FePd3Pt in Cm by DFT-HSE06 -> ΔE_f -0.30 eV per atom
Zr2O in P42/mnm by DFT-PBEsol -> ΔE_f -1.88 eV per atom
AgPd6Fe2 in C2/m, No. 12 by DFT-HSE06 (remark: doubtful: it includes the strain energy of another functional's geometry) -> ΔE_f -0.29 eV per atom
CdPb5S6 in P-3m1, No. 164 by DFT-r2SCAN -> ΔE_f -0.69 eV per atom
MgFe6P4 in P-6m2 by SevenNet-0 (machine-learned potential) -> ΔE_f -0.59 eV per atom
HgCu2GeTe3S in Cm, No. 8 by DFT-r2SCAN -> ΔE_f -0.19 eV per atom
SnPtSc2 in P21/m, No. 11 by DFT-PBEsol -> ΔE_f -1.00 eV per atom
Ag4SrGe2 in Cmmm, No. 65 by DFT-PBEsol -> ΔE_f -0.25 eV per atom